{"compound": "Ba₈Bi₄O₁₇ (barium bismuth oxide)", "space_group": "Cm, No. 8", "system": "(4 0 -1) slab", "method": "r2SCAN+rVV10", "remark": "may be polar", "surface energy [J/m2]": 0.8}
{"compound": "half-Heusler HfNiSn", "space_group": "F-43m", "system": "(331) surface, no spin", "method": "r²SCAN", "remark": "may be polar", "surface energy [J/m2]": 2.2}
{"compound": "N₃SO₂F", "space_group": "Cc, No. 9", "method": "r2SCAN+rVV10", "bulk modulus B0 [GPa]": 13}
{"compound": "K2Ag4Se3", "space_group": "C2/m", "method": "HSE06 with spin-orbit coupling", "computed band gap [eV]": 0.6}
{"compound": "MgZn4O5", "space_group": "Cmc21", "method": "r²SCAN", "ρ [g/cc]": 5.14, "energy above the lowest-energy combination of other phases [meV per atom]": 20, "atomization energy per atom [eV atom⁻¹]": 4.06}
{"compound": "PtCuSbS₃", "space_group": "P2₁2₁2₁, No. 19", "method": "HSE06", "E_f [eV atom⁻¹]": -0.4}
{"compound": "RhBi₈Y₇Ca₈Se₃₂", "space_group": "C2/m, No. 12", "method": "HSEsol", "ρ [g/cc]": 5.64, "energy above the lowest-energy combination of other phases [meV per atom]": 59}
{"compound": "YAgTe₂ (yttrium silver telluride)", "space_group": "P-42₁m, No. 113", "method": "G0W0@r2SCAN (with r2SCAN's spin-orbit coupling added)", "computed G0W0+SOC direct–fundamental gap difference [eV]": 0.04}
{"compound": "AgZn₂AlS₄ (silver zinc aluminum sulfide)", "space_group": "I-42m, No. 121", "system": "(1 0 1) slab", "method": "r²SCAN", "remark": "may be polar", "surface energy [J/m2]": 0.8}
{"compound": "AuAl₃₁O₄₈ (gold aluminum oxide)", "space_group": "R3, No. 146", "method": "r²SCAN", "shear modulus G [GPa]": 155, "E-modulus [GPa]": 386}
{"compound": "YCu2Te3", "space_group": "C2/m", "system": "(100) surface", "method": "r2SCAN+rVV10", "surface energy [J/m2]": 0.4}
{"compound": "intermetallic Sc₅Co₂Ir", "space_group": "I4/mcm, No. 140", "system": "(1 1 2) slab", "method": "r²SCAN", "E_vac − EF [eV]": 3.1}
{"compound": "intermetallic CePt₂Au₃", "space_group": "Imm2, No. 44", "method": "r²SCAN", "volume per atom [Å³ per atom]": 19}
{"compound": "La₃Pd₇Ge₄ (lanthanum palladium germanide)", "space_group": "C2/m, No. 12", "system": "(2 0 -1) slab", "method": "r²SCAN", "remark": "on the Pd side of (20−1), S next to La, H to La and Pd", "H₂S dissociated-state energy with the fragments next to each other (r2SCAN meta-GGA) [eV]": -2.14}
{"compound": "intermetallic Ta₃Pd₇Au₂", "space_group": "I4/mmm, No. 139", "method": "r²SCAN", "volume per atom [Å³ per atom]": 16}
{"compound": "Ag2SnTe2S", "space_group": "Cmc21", "system": "(100) surface", "method": "r²SCAN", "remark": "on (100), next to S and Sn", "energy barrier for dissociating gaseous H₂ on the surface (r²SCAN) [eV]": 1.347, "H₂ dissociated-state energy with the fragments next to each other (r2SCAN meta-GGA) [eV]": 0.88, "r2SCAN TS energy for H₂ dissociation relative to the gas-phase molecule and clean surface [eV]": 1.35}